Computed values

formula & symmetry & functional & remark & result \\
\hline
Hg3Pb4 & I4/mmm & r2SCAN meta-GGA & - & volume per atom 28.1 Å^3/atom \\
LiAg3 & I4/mmm & r2SCAN with the coupling to phonons & - & γ (r2SCAN) 3.09 mJ/(mol K²) \\
α-VIr & Cmmm & r2SCAN meta-GGA & - & mass density 14.85 g/cm³; signed distance to the hull of all other phases (positive above) -47 meV/atom; energy of cohesion 6.50 eV/atom; DOS(E_F) 0.38 per eV per atom \\
SrV4O9 & P4/n & HSE06, on the structure from r2SCAN & - & optical permittivity ε_opt 3.51 \\
CsHoCdTe3 & Cmcm & HSE06 hybrid DFT & 4f levels left out & calculated min. direct gap 2.26 eV \\
PbBPO5 & P3121 & r2SCAN meta-GGA & - & mass density 5.73 g/cm³; signed distance to the hull of all other phases (positive above) -7 meV/atom; energy of cohesion 5.61 eV/atom \\
In2GeTe & I-42d & Boltzmann equation in r2SCAN & - & proportion of κ_L due to wave-like phonon tunnelling at 300 K (Boltzmann equation, r2SCAN) 1.78 %; r2SCAN anisotropy ratio (max/min) of the lattice thermal conductivity κ_L at 300 K 1.11; minimum over directions of the r2SCAN lattice thermal conductivity (LTC) at 300 K 5.15 W/m-K; mean relative phonon linewidth at 300 K (r2SCAN) 1.0 %; directionally averaged lattice thermal conductivity κ_L at 300 K from the r2SCAN phonon BTE 5.51 W/m-K \\
Mo2Fe3Si & R-3m & OFR2 & - & formation energy from the elements -0.24 eV/atom \\